DFT results

We ran rev-vdW-DF2 on the dissociation RuCl4* → RuCl3* + Cl* on the mixed Ru/Si-terminated RuSi(110) surface (CsCl structure) precovered with 4.1 N(CH3)2 per nm² (slab cell with a surface area of 0.97 nm²) (remark: this method missed its lab check on clean surfaces' barriers; the saddle has no imaginary mode on a rigid slab; the surface itself rearranges; the layer rearranges into a higher form than its reference, and a lower one may exist) and found that its coverage-induced shift of the transition-state energy from its clean-surface value, both relative to the gas phase is 2.80 eV.